Simulation summary

| crystal | space group | theory | remark | result |
|---|---|---|---|---|
| Cs$_3$AsO$_4$ (cesium arsenate) | Imm2 | HSE06 | - | mass per unit volume 4.555 g/cm^3; mean nearest-neighbour distance 2.132 angstrom; lattice constant a 6.474 angstrom; b-axis lattice constant 8.925 angstrom; unit cell dimension c 6.784 angstrom; average As-site bond length (4 nearest neighbors) 1.703 angstrom |
| ScCuAlSn | Pmmm | HSE06 | without LO-TO splitting | ω$_{max}$(Γ) 310 1/cm |